compound, system, functional, remark, net growth per cycle of molybdenum at a deposition temperature of 100 °C [atoms/nm²], net growth per cycle of molybdenum at a deposition temperature of 200 °C [atoms/nm²], net growth per cycle of molybdenum at a deposition temperature of 300 °C [atoms/nm²]
Mo growth on Mo(110) by thermal ALD with sequential exposures to MoO2(acetylacetonate)2 and HCOOH, "doses: 10 Pa for 2 s then 100 Pa for 10 s, with 5 s purges, acac: acetylacetonate", a mean-field microkinetic model on RPBE//rev-vdW-DF2 (worse than guessing on published processes), "this model missed its lab check; the model has no sink for the precursor's carbon, so any that stays limits growth; saturation is unsure, as dense layers rebuild the surface; no growth of Mo, with solid C favoured; that may be false, as this functional puts deposition too far uphill", 0.00, 0.00, 0.00